Computed values

Cl-decorated V_O near the interface between Al₂O₃ and Al₀.₂₅Ga₀.₇₅N(0001), 0.8 Å into the amorphous Al2O3 from interface 1, the Ga face, (0001), of Al0.25Ga0.75N against Al2O3 | r²SCAN (remark: one site in one model; shallow levels aren't counted) | stable charge state q for EF anywhere in the Al₀.₂₅Ga₀.₇₅N band gap: 1 e
a Ga vacancy with added 3 H near the interface of Si3N4 on the polar faces of Al0.25Ga0.75N, 3.2 Å into the Al0.25Ga0.75N from interface 1, the metal face, (0001), of Al0.25Ga0.75N against Si3N4 | r²SCAN (remark: one site in one model; shallow levels aren't counted) | stable charge state q for EF anywhere in the Al₀.₂₅Ga₀.₇₅N band gap: 0.00 e